When the reaction O-H* + Hf(MeCp)2Me(OMe) → O-Hf(MeCp)2(OMe)* + CH4 (Hf(MeCp)2Me(OMe) = methoxo(methyl)bis(methylcyclopentadienyl)hafnium) at a full inhibitor layer of acetic acid (bound by AcOH + OH* → C2H3O2* + H2O; 3.4 per nm²), less one molecule per cell, on amorphous SiO2 with 4.1 OH per nm² (1.45 nm² cell) is calculated with r2SCAN+rVV10 (remark: one patch of a glass that a learned potential made; the slab has a lower form), the H–C distance between the reacting atoms in the transition state is 1.34 Å, the Hf–O distance between the reacting atoms in the transition state is 3.15 Å, the O–H distance between the reacting atoms in the transition state is 1.29 Å and the Hf–C distance between the reacting atoms in the transition state is 2.39 Å.